Calculated properties

Within HSE06, Ac(HF2)3 (Pm-3) (remark: without LO-TO splitting) is found to have a maximum zone-center phonon frequency (no LO-TO splitting) of 1382 cm-1.
Within r2SCAN, elpasolite Rb2NaScF6 (remark: without LO-TO splitting) is found to have a maximum zone-center phonon frequency (no LO-TO splitting) of 516 cm-1.
Within HSE06, Ba2LaSbO6 (R-3) (remark: without LO-TO splitting) is found to have a maximum zone-center phonon frequency (no LO-TO splitting) of 734 cm-1.
KNaP2O6 (P1) was studied in r2SCAN+rVV10 (remark: without LO-TO splitting), where its maximum zone-center phonon frequency (no LO-TO splitting) equals 1283 cm-1.
Within r2SCAN, cesium bismuth molybdate (P-3m1) (remark: without LO-TO splitting) is found to have a maximum zone-center phonon frequency (no LO-TO splitting) of 960 cm-1.
Within r2SCAN, CaMgAsH (P3m1) (remark: without LO-TO splitting) is found to have a maximum zone-center phonon frequency (no LO-TO splitting) of 1157 cm-1.
Hg3Te2O4F4 (P-1) was studied in HSE06 (remark: without LO-TO splitting), where its maximum zone-center phonon frequency (no LO-TO splitting) equals 808 cm-1.
Within PBEsol, CsScO2 (R3m) (remark: without LO-TO splitting) is found to have a maximum zone-center phonon frequency (no LO-TO splitting) of 494 cm-1.
KLu2F7 (Cmmm) was studied in r2SCAN (remark: without LO-TO splitting), where its maximum zone-center phonon frequency (no LO-TO splitting) equals 536 cm-1.
Within r2SCAN+rVV10, antimony triiodide (C2/m) (remark: without LO-TO splitting) is found to have a maximum zone-center phonon frequency (no LO-TO splitting) of 184 cm-1. When SbI3 (R-3) is measured, the highest zone-centre phonon is 177 cm⁻¹ (powder, Au mode, dispersed in Nujol, infrared absorption).
Within r2SCAN, LiY2AgO4 (C2) (remark: without LO-TO splitting) is found to have a maximum zone-center phonon frequency (no LO-TO splitting) of 456 cm-1.
SnF3 (R-3) was studied in r2SCAN (remark: without LO-TO splitting), where its maximum zone-center phonon frequency (no LO-TO splitting) equals 558 cm-1.
BaSrZr2O6 (Pmc21) was studied in r2SCAN (remark: without LO-TO splitting), where its maximum zone-center phonon frequency (no LO-TO splitting) equals 796 cm-1.
Within r2SCAN, NaSnP (R3m) (remark: without LO-TO splitting) is found to have a maximum zone-center phonon frequency (no LO-TO splitting) of 315 cm-1.
Within PBEsol, mercuric iodate (P3) (remark: without LO-TO splitting) is found to have a maximum zone-center phonon frequency (no LO-TO splitting) of 748 cm-1.
thorium nitride fluoride (P4/nmm) was studied in HSE06 (remark: without LO-TO splitting), where its maximum zone-center phonon frequency (no LO-TO splitting) equals 606 cm-1.